Computed values

orthorhombic Ir-Pt-Al compound IrPt₂Al₃ (space group Cmmm), using the IrCu₂Al₃ cell parameters by DFT-PBEsol -> computed energy gap 0.00 eV
tetragonal lithium tetraiodoaluminate (space group I4̄), -0.5% (100) biaxial strain by TM (remark: doubtful: the cell may not be fully relaxed) -> computed Eg^dir 3.862 eV
monoclinic LuTaSe₄ (lutetium tantalum selenide) (space group P2/c), -1% [010] uniaxial strain by PET-OMat-S (machine-learned potential) -> lowest zone-center optical phonon frequency (negative if imaginary) 43.90 cm^-1
tetragonal W-Cr compound W₄Cr (space group I4/m) by DFT-PBEsol -> lowest zone-center optical phonon frequency (negative if imaginary) 143.6 cm^-1
CuAlSnTe4 (space group I-4) by DFT-HSE06 -> computed Eg^dir 1.298 eV
AuBiS2 (space group R-3m), +1.5% biaxial strain in the (0001) plane, other dimensions held by WC -> lowest zone-center optical phonon frequency (negative if imaginary) 42.71 cm^-1
trigonal Ga₂In₄P₃As₃ (space group P3m1), at 4 gigapascals by GW (G0W0@HSE06) -> computed Eg^dir 1.266 eV
tetragonal KH₄WNS₄ (space group I4̄) by r²SCAN+D3(BJ) -> effective mass of electrons 1.01 m_0
Sr2SnS4 (space group P21/m) by DFT-r2SCAN -> heat of formation -1.62 eV atom⁻¹
tetragonal Sn₃Ge₂C (space group I4̄m2), +2% [001] uniaxial strain, lateral dimensions fixed by DFT-r2SCAN -> average distance from each atom to its closest neighbor 2.478 Å, d_min(Sn–first shell) 2.349 Å, distance from Sn to its farthest first-shell neighbor 2.615 Å
cubic Co₃CuN (cobalt copper nitride) (space group Pm3̄m) by HSE12 -> electronic density of states near the Fermi level (within about 0.2 eV) 0.135 states/eV per atom, spin polarization around the Fermi energy -27.27 %, Voigt–Reuss–Hill shear modulus 97.31 GPa, Hill-averaged Young's modulus 250.0 GPa, elastic constant C11 347.4 GPa, elastic constant C12 116.8 GPa
trigonal ordered Cs₀.₅K₀.₅LiTe (space group P3̄m1) by WC -> effective mass of electrons 0.24 m_0
tetragonal LiAgCl₂ (lithium silver chloride) (space group I4̄2d) by SevenNet-l3i5+D3(BJ) (machine-learned potential) -> elastic constant C44 2.50 GPa, Voigt-Reuss-Hill Poisson ratio ν_VRH 0.452, longitudinal wave velocity of the polycrystalline aggregate 2.998 km/s, transverse wave speed cT in a polycrystalline solid 0.892 km/s, Debye temperature derived from elastic moduli 107.3 K
hexagonal RbAcSe₂ (rubidium actinium selenide) (space group P6₃/mmc), using the RbAcTe₂ cell parameters by DFT-PBEsol (remark: without LO-TO splitting) -> highest optical phonon frequency at Γ 142 cm^-1
trigonal Pt₂HfSSe₅ (space group P3m1) by DFT-HSE06 (remark: doubtful: it includes the strain energy of another functional's geometry) -> heat of formation -0.82 eV atom⁻¹
rhombohedral ZrOHI (space group R3̄m), at 4 gigapascals by r²SCAN+D3(BJ) -> lowest zone-center optical phonon frequency (negative if imaginary) 63.66 cm^-1